Computed values

At the PBE level, the (1 0 0) tetragonal LaCu2Ge2 surface [I4/mmm] (4.2 Å film) shows a work function of 3.74 eV.

At the LDA level, the (0001) surface of alpha-quartz GeO2 [P3221] (5.8 Å film) shows an ionization energy of 8.34 eV.